{"formula": "rubidium hexafluorobismuthate (RbBiF6)", "sg": "R-3", "xc": "PBEsol", "conduction-band effective mass [m_e]": 1.13}
{"formula": "MoSeTe", "sg": "P6_3mc", "xc": "LDA", "conduction-band effective mass [m_e]": 0.48}